the reaction MoCp2(NH)* + H* → MoCp(NH)* + CpH* on Mo/N-terminated β-Mo2N(001); r²SCAN+rVV10//rev-vdW-DF2 (remark: this method puts whole depositions too far uphill; the program warned about an electronic state); energy of reaction with all species adsorbed separately -1.16 eV
elementary step CH3CHO* + O* → CH3CO* + OH* on Mo(110); optB88-vdW//rev-vdW-DF2 (remark: not checked against measurements); energy of reaction with all species adsorbed separately 0.57 eV
reaction Ru(dmbd)(CO)3* → Ru(dmbd)(CO)2* + CO* on Ru(0001), dmbd: 2,3-dimethylbutadiene; RPBE//rev-vdW-DF2 (remark: this method puts whole depositions too far uphill; a ligand is bound by another atom than usual); energy of reaction with all species adsorbed separately -0.95 eV
reaction NiH(tmeda)Cl* + H* → Ni(tmeda)Cl* + H2* on Al/Ni-terminated NiAl(110), tmeda: tetramethylethylenediamine; r²SCAN+rVV10//rev-vdW-DF2 (remark: this method puts whole depositions too far uphill); energy of reaction with all species adsorbed separately 0.96 eV
the reaction Ta(NH3)I3* → Ta(NH3)I2* + I* on N-terminated ε-TaN(10-11); r²SCAN+rVV10//rev-vdW-DF2 (remark: this method puts whole depositions too far uphill); energy of reaction with all species adsorbed separately -0.69 eV
Cu2O(100) with 5.6 bridging OH/nm² (model of native copper oxide), reaction HfCl4 → HfCl3* + Cl* at a full inhibitor layer of bis(dimethylamino)dimethylsilane (bound by SiMe2(NMe2)2 + H* → SiC4H12N* + C2H7N; 1.4 per nm²), 1.43 nm² periodic slab model; optB88-vdW//r²SCAN+rVV10 (remark: not checked against measurements; in the adsorbed product the ligand only bridges to the surface); reaction energy to the adsorbed products, relative to the separated reactants -1.24 eV
elementary step *PO → *O + *P on the Al-terminated (100) surface of RuAl; r²SCAN+rVV10//rev-vdW-DF2 (remark: not checked against measurements); energy of reaction with all species adsorbed separately -0.79 eV
(0001) surface of wurtzite CoO bearing 5.7 bridging OH groups per square nanometre, representing cobalt native oxide, reaction SiMe3(NMe2) → SiMe3* + NMe2* (SiMe3(NMe2) = (dimethylamino)trimethylsilane), 1.40 nm² periodic slab model; optB88-vdW//r²SCAN+rVV10 (remark: not checked against measurements; this method nearly closes the oxide's gap); reaction energy to the adsorbed products, relative to the separated reactants -1.07 eV
the reaction Al(CH3)(Cp)* → Al(Cp)* + CH3* on Al/Rh-terminated RhAl(110); rev-vdW-DF2 (remark: this method puts whole depositions too far uphill); energy of reaction with all species adsorbed separately 0.25 eV
clean TiN(100), reaction tBuCOOH → O2CtBu* + H* (by O-H scission, with the H going to the surface's N; tBuCOOH = pivalic acid), 1.16 nm² periodic slab model; RPBE//r²SCAN+rVV10 (remark: not checked against measurements); reaction energy to the adsorbed products, relative to the separated reactants -0.57 eV
α-cristobalite SiO2(101) with 4.9 single silanols per nm², reaction O-H* + Ru(EtCp)2 → O-Ru(EtCp)* + EtCpH (Ru(EtCp)2 = bis(ethylcyclopentadienyl)ruthenium) at a full inhibitor layer of (dimethylamino)trimethylsilane (bound by SiMe3(NMe2) + H* → SiC3H9* + C2H7N; 2.5 per nm²), 1.63 nm² cell; r²SCAN+rVV10 (remark: not checked against measurements); reaction energy to the adsorbed products, relative to the separated reactants 2.36 eV; ΔE, separated reactants → separated products 2.39 eV
AlH(CH3O)(a) → Al(CH3O)(a) + H(a) on the Al-terminated (110) face of Al3Ta; RPBE//rev-vdW-DF2 (remark: this method puts whole depositions too far uphill); energy of reaction with all species adsorbed separately 0.85 eV
dissociation of adsorbed SiHI into adsorbed SiH and an adsorbed I atom on Ni-terminated δ-Ni2Si(100) (axes b < a < c); rev-vdW-DF2 (remark: not checked against measurements); energy of reaction with all species adsorbed separately -0.40 eV
β-Si3N4(0001) with a mixed termination of Si-H at 6.0 nm⁻² and NH at 6.0 nm⁻², reaction N-H* + SiMe3(NMe2) → N-SiMe3* + HNMe2 (SiMe3(NMe2) = (dimethylamino)trimethylsilane), 1.50 nm² periodic slab model; ωB97M-V//r²SCAN+rVV10 with a CCSD(T) cluster correction (remark: not checked against measurements); reaction energy to the adsorbed products, relative to the separated reactants -0.20 eV; ΔE, separated reactants → separated products 0.15 eV; energy of desorption of the volatile product 0.36 eV
clean Cu(111), reaction [C6H6N]* + SiH2I2 → I* + [C6H6N]SiH2I at a full inhibitor layer of aniline (bound by aniline → C6H6N* + ½ H2; 5.4 per nm²), less one molecule per cell,, 1.48 nm² periodic slab model; r²SCAN+rVV10 (remark: not checked against measurements); reaction energy to the adsorbed products, relative to the separated reactants -2.12 eV; ΔE, separated reactants → separated products -1.52 eV
splitting of surface-bound PH into adsorbed hydrogen and phosphorus atoms on Rh(111); RPBE//rev-vdW-DF2 (remark: not checked against measurements); energy of reaction with all species adsorbed separately -0.52 eV
AlClI(a) → AlI(a) + Cl(a) on the Al-terminated (110) face of Al3Ti; optB88-vdW//rev-vdW-DF2 (remark: this method puts whole depositions too far uphill); energy of reaction with all species adsorbed separately 0.38 eV
hydrogen-terminated Si(110) surface, reaction GaCl3(g) + H* → GaCl2* + HCl(g) (exchange with a surface group; the two bonds swap partners) at a surface Si atom, 1.25 nm² simulation cell; ωB97M-V//r²SCAN+rVV10 (remark: not checked against measurements; other bonds change too); energy of reaction between isolated reactants and isolated products 0.26 eV; reaction energy from separated reactants to adsorbed products, before desorption 0.02 eV; energy required to desorb the gaseous product 0.24 eV
the reaction SiCl2CH2CHCH2* → CH2CHCH2* + SiCl2* on Co/Si-terminated CoSi(100); optB88-vdW//rev-vdW-DF2 (remark: not checked against measurements); energy of reaction with all species adsorbed separately 0.46 eV
bare W(110), reaction [C5H4N]* + HfI4 → I* + [C5H4N]HfI3* at a full inhibitor layer of pyridine (bound by pyridine → C5H4N* + ½ H2; 4.7 per nm²), 1.48 nm² cell; r²SCAN+rVV10 (remark: not checked against measurements); reaction energy to the adsorbed products, relative to the separated reactants 0.93 eV
the reaction SiH4* → SiH3* + H* on Si-terminated Mo3Si(110); r²SCAN+rVV10//rev-vdW-DF2 (remark: not checked against measurements); energy of reaction with all species adsorbed separately 0.06 eV
the reaction CH3CHCH* → CH3CCH* + H* on Ir(111); RPBE//rev-vdW-DF2 (remark: not checked against measurements); energy of reaction with all species adsorbed separately -0.42 eV
the reaction Si2H6* + I* → SiH3SiH2* + HI* on Si-terminated hexagonal MoSi2(10-11); r²SCAN+rVV10//rev-vdW-DF2 (remark: not checked against measurements; the surface itself rearranges; a bond is so stretched that an adsorbate may be little more than its pieces); energy of reaction with all species adsorbed separately 0.51 eV
Si2H6* → 2 SiH3* on the Ru/Si-terminated (110) surface of CsCl-type RuSi; optB88-vdW//rev-vdW-DF2 (remark: not checked against measurements; an adsorbate has partly split); energy of reaction with all species adsorbed separately 0.00 eV